First-principles data

crystal; space group; case; method; remark; result
pristine C54 TiSi2(001); -; "C atom (in C4F5; bonded to 2 F and 2 C; one of 2 alike) of reacted octafluorocyclobutane (split into F (on Ti), C4F5 (on Ti) and 2 × F (on Si and Ti)), adsorbate coverage of 0.64 per nm²"; PBEsol ΔSCF on r2SCAN+rVV10 geometries; "not checked against measurements; the thin slab distorts; the surface is metastable, as it has a lower form; other products may be lower"; core-level C 1s binding-energy shift (relative to C bonded to 2 F and 2 C in gaseous C4F8, after adding the adsorbate-free surface's work function) -4.20 eV
NbSi2; P6_222, #180; randomly placed Nb vacancies, defect-to-lattice-site ratio 12.2:100, corresponding to 37% of the niobium positions; GGA-PBEsol; -; "typical Nb–Nb nearest-neighbor distance 3.14 Å; typical separation of Nb from its nearest Si neighbour 2.58 Å; typical Si–Si nearest-neighbor distance 2.50 Å"